* B2F2O7P2 in C2: G₀W₀@r2SCAN computed least direct gap by G0W0 with spin-orbit coupling 11.69 eV, computed excess of the least direct gap over the band gap by G0W0 with spin-orbit coupling 0.23 eV
* HgAlSi5As3 in P1: G₀W₀@r2SCAN (with r2SCAN's spin-orbit coupling added) computed least direct gap by G0W0 with spin-orbit coupling 1.93 eV, computed excess of the least direct gap over the band gap by G0W0 with spin-orbit coupling 0.43 eV
* BeB2CN4 in Pmn21: G₀W₀@r2SCAN computed least direct gap by G0W0 with spin-orbit coupling 7.98 eV, computed excess of the least direct gap over the band gap by G0W0 with spin-orbit coupling 0.37 eV
* inverse spinel Mg2SnO4 in Imma: G₀W₀@r2SCAN (with r2SCAN's spin-orbit coupling added) computed least direct gap by G0W0 with spin-orbit coupling 5.49 eV, computed excess of the least direct gap over the band gap by G0W0 with spin-orbit coupling 0.00 eV
* SnP2O7 in P21/c: G₀W₀@r2SCAN (with r2SCAN's spin-orbit coupling added) computed least direct gap by G0W0 with spin-orbit coupling 8.05 eV, computed excess of the least direct gap over the band gap by G0W0 with spin-orbit coupling 0.13 eV
* AsIn in Pbam: G₀W₀@r2SCAN (with r2SCAN's spin-orbit coupling added) computed least direct gap by G0W0 with spin-orbit coupling 0.34 eV, computed excess of the least direct gap over the band gap by G0W0 with spin-orbit coupling 0.00 eV
* AcBr3 in R-3c: G₀W₀@r2SCAN (with r2SCAN's spin-orbit coupling added) computed least direct gap by G0W0 with spin-orbit coupling 7.19 eV, computed excess of the least direct gap over the band gap by G0W0 with spin-orbit coupling 0.15 eV
* foordite (Nb2O6Sn): G₀W₀@r2SCAN (with r2SCAN's spin-orbit coupling added) computed least direct gap by G0W0 with spin-orbit coupling 3.16 eV, computed excess of the least direct gap over the band gap by G0W0 with spin-orbit coupling 0.12 eV